Computed values

B on Si's site near the interface of SiO2 on Si0.75Ge0.25(001) strained to Si, 3.5 Å from interface 1 on the Si0.75Ge0.25 side | HISS (remark: one site in one model; shallow levels aren't counted) | stable charge across the gap of Si0.75Ge0.25 -1 e
regular Si atom (as a self-trapping site) near the interface of HfO2/SiO2 on Si0.75Ge0.25(001) strained to Si, within the amorphous HfO2 layer, at a distance of 0.2 Å from its first boundary with SiO2 (interface 2), site with 4 nearest-neighbor O | TASK (remark: one site in one model; shallow levels aren't counted) | stable charge across the gap of Si0.75Ge0.25 0.00 e